Relaxed structures from a DFT study of the etch step CH3F(g) → CH3 (on 1 Au) + F (on 2 Au) (CH3F breaking its C-F bond) on bare Au(111)

They can include metastable forms and reference structures, such as a clean host or a free molecule. Learned potentials proposed many of the starting structures, and made any amorphous part.

A slab (Au64CFH3), relaxed in r2SCAN+rVV10 with the first 32 atoms held:
69
Lattice="11.5975 0 0 -5.7987 10.0437 0 0 0 25" pbc="T T F"
Au 0 1.674 6
Au 2.899 1.674 6
Au 5.799 1.674 6
Au 8.698 1.674 6
Au -1.45 4.185 6
Au 1.45 4.185 6
Au 4.349 4.185 6
Au 7.248 4.185 6
Au -2.899 6.696 6
Au 0 6.696 6
Au 2.899 6.696 6
Au 5.799 6.696 6
Au -4.349 9.207 6
Au -1.45 9.207 6
Au 1.45 9.207 6
Au 4.349 9.207 6
Au 1.45 0.837 8.367
Au 4.349 0.837 8.367
Au 7.248 0.837 8.367
Au 10.148 0.837 8.367
Au 0 3.348 8.367
Au 2.899 3.348 8.367
Au 5.799 3.348 8.367
Au 8.698 3.348 8.367
Au -1.45 5.859 8.367
Au 1.45 5.859 8.367
Au 4.349 5.859 8.367
Au 7.248 5.859 8.367
Au -2.899 8.37 8.367
Au 0 8.37 8.367
Au 2.899 8.37 8.367
Au 5.799 8.37 8.367
Au 2.889 0.003 10.719
Au 5.792 0.003 10.719
Au 8.692 0.003 10.717
Au 11.588 0.004 10.718
Au 1.439 2.515 10.715
Au 4.341 2.515 10.716
Au 7.243 2.515 10.715
Au 10.139 2.513 10.72
Au -0.008 5.022 10.717
Au 2.892 5.025 10.719
Au 5.79 5.025 10.719
Au 8.689 5.023 10.717
Au -1.458 7.532 10.719
Au 1.443 7.535 10.718
Au 4.342 7.536 10.719
Au 7.239 7.536 10.718
Au -0.012 1.678 13.114
Au 2.884 1.682 13.103
Au 5.791 1.683 13.101
Au 8.687 1.677 13.113
Au -1.461 4.187 13.112
Au 1.439 4.188 13.114
Au 4.338 4.189 13.114
Au 7.237 4.188 13.114
Au -2.914 6.694 13.107
Au -0.008 6.694 13.107
Au 2.89 6.699 13.112
Au 5.787 6.699 13.113
Au -4.365 9.21 13.11
Au -1.463 9.206 13.09
Au 1.442 9.21 13.108
Au 4.338 9.211 13.114
F -1.326 9.33 15.927
H 5.122 1.206 15.975
H 3.356 0.965 16.127
C 4.338 0.587 16.416
H 4.437 0.553 17.501
